Computed values

According to PBE+D3, a neutral Ge vacancy (site 2 of 2) in Ge3Si3N8 in C2 (28-atom cell) has a computed largest gap near E$_{F}$ of 2.118 eV and a computed energy gap between occupied and unoccupied states of 0.000 eV.